DFT results

SiHMe3 adsorbed on bare α-quartz SiO2(0001), closed by siloxane bridges, coverage 0.70 × 10¹⁴ cm⁻², molecular state by r2SCAN+rVV10 → distortion energy of the surface on adsorption 0.00 eV, deformation energy of the adsorbate 0.01 eV, interaction energy between the deformed adsorbate and the deformed surface -0.30 eV, E_ads,nl (nonlocal dispersion part of the adsorption energy) -0.23 eV